DFT results

compound	space group	functional	magnetic moment per atom [μ_B/atom]
Ag6Al5Si6BO24	P2	HSE	0.00